Simulation summary

1. In$_{5}$AlAs$_{6}$ (10$\bar{1}$0) (P31m, #157), t$_{film}$ = 6.4 Å: HSE06 average nearest-neighbour interatomic distance 2.571 angstrom, film thickness measured between the outermost atomic centers 4.795 angstrom, minimum atomic pair distance r$_{min}$ 2.495 angstrom
2. HfTaW$_{2}$Si$_{2}$ (Fmm2, #42), Ti atom occupying a W lattice site (TiW), 8.33% Ti doping: r²SCAN electronic DOS in a window of about ±0.4 eV centered on the Fermi energy 0.615 states/eV per atom
3. TaCu$_{3}$ (P4/mmm, #123): PBEsol electronic DOS in a window of about ±0.4 eV centered on the Fermi energy 0.597 states/eV per atom
4. ordered WSe$_{0.5}$Te$_{1.5}$ (Pm, #6), isolated sheet, 2-layer slab: HSE06+D3(BJ) (remark: doubtful) WF 4.47 eV
5. ZrMnGe (I4/mmm, #139): PET-OMat-S (machine-learned potential) (remark: without LO-TO splitting) top zone-centre optical mode 284 cm^-1
6. SrCaSb (100) (I4/mmm, #139), t$_{film}$ = 9.7 Å: PBEsol CBM depth below vacuum 2.60 eV
7. NbW$_{2}$S$_{3}$Se$_{3}$ (P3m1, #156), neutral vacancy on the Se sublattice (VSe) (site 1 of 3), pure-element reservoirs, 36-atom supercell: rVV10 ΔE$_{f}$ 1.90 eV
8. Y$_{4}$N$_{2}$S$_{2}$Se (010) (C2/m, #12), t$_{film}$ = 7.6 Å: PET-MAD-S 1.6+D3(BJ) (machine-learned potential) surface formation energy 1.35 J/m^2
9. Ti3MoS4Se2Te2 (Cm): r²SCAN+D3(BJ)-ATM (remark: doubtful: it includes the strain energy of another functional's geometry) enthalpy of formation -1.04 eV/atom
10. L12 CrNi$_{3}$: HSE06 electronic DOS in a window of about ±0.4 eV centered on the Fermi energy 0.454 states/eV per atom, spin polarization near E$_{F}$ 67.91 %, largest local magnetic moment (spin contribution) 3.376 Bohr magnetons
11. KAg$_{2}$VO$_{4}$ (100) (I$\bar{4}$2m, #121), t$_{film}$ = 11.6 Å: HISS ionisation energy 6.67 eV
12. TaZn$_{3}$ (P6$_{3}$/mmc, #194): vdW-DF3-opt1 electronic DOS in a window of about ±0.4 eV centered on the Fermi energy 0.373 states/eV per atom
13. CaLa$_{2}$CBi (P4/mmm, #123), neutral Bi on the Ca site (BiCa), cell size N$_{atoms}$ = 30: r²SCAN+SOC electronic DOS in a window of about ±0.4 eV centered on the Fermi energy 0.373 states/eV per atom
14. KAsF$_{6}$ (010) (C2/m, #12), t$_{film}$ = 3.8 Å: LDA (remark: doubtful: it includes the strain energy of another functional's geometry) surface formation energy 0.13 J/m^2
15. ordered Ga$_{0.875}$Al$_{0.125}$P$_{0.75}$As$_{0.25}$ (Cmm2, #35), B atom occupying a Ga lattice site (BGa) (site 5 of 5), 14.3% B doping: HSE06 calculated largest spacing between adjacent energy levels near the Fermi level 1.682 eV, calculated occupied-unoccupied gap 1.682 eV
16. Hf$_{3}$TiZn (Cmcm, #63): PET-MAD-S 1.6 (machine-learned potential) polycrystalline shear modulus in the Voigt-Reuss-Hill approximation 32.76 GPa, Young's modulus E in the Hill approximation 88.20 GPa, maximum phonon frequency at Γ (simulation cell) 184.3 cm^-1, formation energy referenced to the I4/mmm phases of Ti$_{4}$Zn and Hf$_{4}$Zn 24.64 meV atom⁻¹, Voigt-Reuss-Hill Poisson ratio ν$_{VRH}$ 0.346, isotropic aggregate V$_{P}$ 3.567 km/s
17. Zr$_{2}$Ni$_{2}$GaSb (110) (I$\bar{4}$2d, #122), t$_{film}$ = 10.5 Å: TASK ionisation energy 3.46 eV
18. AuAl (Pnma, #62), Tl atom occupying an Al lattice site (TlAl), 6.25% Tl doping: PBEsol electronic DOS in a window of about ±0.4 eV centered on the Fermi energy 0.247 states/eV per atom
19. Y$_{3}$ScO$_{6}$ (R$\bar{3}$, #148): r²SCAN+rVV10 calculated largest spacing between adjacent energy levels near the Fermi level 5.154 eV, calculated occupied-unoccupied gap 5.154 eV
20. Ru$_{2}$Co$_{3}$ (100) (C2/m, #12), t$_{film}$ = 10.9 Å: r²SCAN+rVV10 electronic DOS in a window of about ±0.2 eV centered on the Fermi energy 1.067 states/eV per atom, spin polarization near E$_{F}$ -12.67 %, largest local magnetic moment (spin contribution) 2.098 Bohr magnetons
21. InSbS (Cm, #8), isolated sheet, number of layers: 1: HSE06+D3 (remark: doubtful) ionisation energy 6.97 eV
22. ordered Mg$_{0.25}$Cd$_{0.75}$S$_{0.25}$Te$_{0.75}$ (P3m1, #156): HSE06 calculated largest spacing between adjacent energy levels near the Fermi level 1.618 eV, calculated occupied-unoccupied gap 1.618 eV
23. Hf$_{3}$S$_{4}$Te$_{2}$ (P3m1, #156), Ta atom occupying a Hf lattice site (TaHf) (site 2 of 3), 1-in-12 replacement: rVV10 electronic DOS in a window of about ±0.4 eV centered on the Fermi energy 0.311 states/eV per atom
24. NaCuZrTe$_{3}$ (Pnma, #62): HSE06 calculated largest spacing between adjacent energy levels near the Fermi level 0.608 eV, calculated occupied-unoccupied gap 0.608 eV
25. Sr$_{2}$Ru$_{3}$O$_{8}$ (110) (C2/m, #12), t$_{film}$ = 5.4 Å: PBEsol+SOC (remark: doubtful: it includes the strain energy of another functional's geometry) surface formation energy 0.82 J/m^2
26. MgBi2O6 (P42/mnm), Co substituting for Bi, 1 in 8: r²SCAN+rVV10 net magnetic moment of the simulation cell (spin only) 2 Bohr magnetons, largest local magnetic moment (spin contribution) 1.237 Bohr magnetons
27. FePdSb$_{4}$ (010) (P2$_{1}$/c, #14), t$_{film}$ = 9.5 Å: HISS (remark: doubtful: the cells may differ in a second way, such as a distortion that only some of them made, so their differences needn't come from the stated change) WF 4.68 eV
28. ordered Ge$_{1.5}$Si$_{5.5}$C (P1, #1), P atom occupying a C lattice site (PC) (next to 4 Si), 1-in-4 replacement: GFN1-xTB (tight binding) electronic DOS in a window of about ±0.4 eV centered on the Fermi energy 0.178 states/eV per atom
29. Co2HfSi2 (I4/mmm), Rh substituting for Si, 1 in 10: r²SCAN substitution energy 2.11 eV
30. Al$_{2}$SeSCl$_{2}$ (Pm, #6): PET-MAD-S 1.6+D3(BJ) (machine-learned potential) volume per atom 24.4 Å3/atom
31. TaPd5Zn4 (P4/mmm), (110) surface, 8.0 Å film: HSEsol calculated E$_{g}$ 0.00 eV
32. AgCu (P4mm), Au substituting for Ag (site 2 of 5), 1 in 20: PBEsol substitution energy -0.28 eV